Simulation summary

| Crystal | Space group | System | measured | Theory | Remark | Result |
|---|---|---|---|---|---|---|
| MoWN2 | P-6m2, hexagonal | P-6m2 order with 62% unlike pairs | - | DFT (r2SCAN) | - | density of states N(E) averaged over approximately E_F ± 0.4 eV 0.529 states/eV per atom; relative energy vs. the P-6m2 ordering with 25% heteroatomic pairs 3.885 meV atom⁻¹ |
| SnCuNi2 | P3m1, trigonal | -4.5% biaxial strain in the (0001) plane, other dimensions held | - | DFT (r2SCAN) | - | density of states N(E) averaged over approximately E_F ± 0.4 eV 0.480 states/eV per atom; strain energy 75.93 meV atom⁻¹; ⟨σ_∥⟩ (tension positive) -23.51 GPa |
| VTiS4 | P-3m1, trigonal | - | - | DFT (PBE) | - | density of states N(E) averaged over approximately E_F ± 0.4 eV 0.427 states/eV per atom; spin polarisation near the Fermi level 19.62 %; maximum site-projected spin moment 0.773 Bohr magnetons |
| SiSn | Cm | +2% biaxial strain in the (001) plane | - | DFT (LDA) | doubtful | density of states N(E) averaged over approximately E_F ± 0.4 eV 0.418 states/eV per atom |
| NbTi3O8 | C2/m | - | - | DFT (PBEsol) | doubtful: the average over energy may be far from the value at the Fermi level itself, and can even change the other way | density of states N(E) averaged over approximately E_F ± 0.4 eV 0.353 states/eV per atom |
| CsCl-type MnHg | - | +1% uniaxial strain along [001] | unstrained MnHg (Pm-3m): ordered moment 3.7 μB (powder, for Mn, neutron diffraction) | DFT (r2SCAN) | - | density of states N(E) averaged over approximately E_F ± 0.4 eV 0.440 states/eV per atom; maximum site-projected spin moment 4.051 Bohr magnetons |
| TaMo2ReS8 | P2/m | at 4.5 GPa | - | r2SCAN+rVV10 | - | density of states N(E) averaged over approximately E_F ± 0.4 eV 0.481 states/eV per atom |
| Ni3Zr2Hf | Amm2, orthorhombic | +1.2% uniaxial strain along [100] | - | DFT (PBE) | - | density of states N(E) averaged over approximately E_F ± 0.4 eV 0.792 states/eV per atom; strain energy 0.841 meV atom⁻¹; applied uniaxial stress (σ > 0 for tension) 1.327 GPa |
| NiPtRu2Ge4 | Pm, monoclinic | +1% uniaxial strain along [100] | - | AM05 | - | density of states N(E) averaged over approximately E_F ± 0.4 eV 0.435 states/eV per atom |
| Nb3HfO8 | Cm, monoclinic | - | - | DFT (PBE) | doubtful | density of states N(E) averaged over approximately E_F ± 0.4 eV 0.389 states/eV per atom |
| VNbTa2Ti2C6 | Amm2, orthorhombic | -4.5% uniaxial strain along [001], other dimensions held | - | DFT (PBEsol) | - | density of states N(E) averaged over approximately E_F ± 0.4 eV 0.366 states/eV per atom; strain energy 50.76 meV atom⁻¹; applied uniaxial stress (σ > 0 for tension) -37.98 GPa |
| ScB5P6 | Amm2 | - | - | rev-vdW-DF2 | - | density of states N(E) averaged over approximately E_F ± 0.4 eV 0.210 states/eV per atom |
| W2CrO9 | Cmmm | on the lattice of W2MoO9 | - | DFT (r2SCAN) | doubtful | density of states N(E) averaged over approximately E_F ± 0.4 eV 0.266 states/eV per atom |
| Co4Pt2TiNiAl8 | Imm2 | +3% biaxial strain in the (001) plane | - | DFT (PBEsol) | - | density of states N(E) averaged over approximately E_F ± 0.4 eV 0.553 states/eV per atom |
| Bi2Se | P-3m1, trigonal | +1% biaxial strain in the (0001) plane | - | PBEsol+D3(BJ) | - | density of states N(E) averaged over approximately E_F ± 0.4 eV 0.544 states/eV per atom |
| NbTaSSe3 | P3m1, trigonal | +3% biaxial strain in the (0001) plane | - | PBE+rVV10L | doubtful | density of states N(E) averaged over approximately E_F ± 0.4 eV 0.698 states/eV per atom |
| Chevrel phase CaMo6S8 | - | +0.8% uniaxial strain along [0001] | - | rev-vdW-DF2 | doubtful | density of states N(E) averaged over approximately E_F ± 0.4 eV 0.452 states/eV per atom |
| Sn2GeSiN4 | Pc, monoclinic | on the lattice of Zn2GeSiN4 | - | DFT (PBEsol) | - | density of states N(E) averaged over approximately E_F ± 0.4 eV 0.079 states/eV per atom |
| Mo2Ta3Zr3Si4 | Amm2, orthorhombic | +2.4% shear strain between [100] and [001] | - | DFT (PBEsol) | - | density of states N(E) averaged over approximately E_F ± 0.4 eV 0.643 states/eV per atom; strain energy 4.100 meV atom⁻¹; shear stress 3.352 GPa |
| LuBa2Cu3O6 | P4/mmm | +2.4% uniaxial strain along [001], other dimensions held | - | PW91 | doubtful | density of states N(E) averaged over approximately E_F ± 0.4 eV 0.275 states/eV per atom |
| BiPt2Y5 | I4/mcm, tetragonal | - | - | DFT (PBE) | doubtful: the average over energy may be far from the value at the Fermi level itself, and can even change the other way | density of states N(E) averaged over approximately E_F ± 0.4 eV 0.954 states/eV per atom |
| Pt3Cu8Ni | I-4m2, tetragonal | - | - | DFT (r2SCAN) | doubtful | density of states N(E) averaged over approximately E_F ± 0.4 eV 0.532 states/eV per atom |
| Al8BC5 | R-3m, rhombohedral | +1.6% uniaxial strain along [0001] | - | vdW-DF-C09 | doubtful | density of states N(E) averaged over approximately E_F ± 0.4 eV 0.150 states/eV per atom |
| Ni5MnPtFe7 | P4mm, tetragonal | - | - | DFT (PBEsol) | doubtful | density of states N(E) averaged over approximately E_F ± 0.4 eV 0.905 states/eV per atom; spin polarisation near the Fermi level -24.23 %; maximum site-projected spin moment 2.602 Bohr magnetons |